Crystal	Space group	Theory	Formation energy [eV per atom]
Mg3W2Cl12	P-31m	r2SCAN+rVV10	-1.63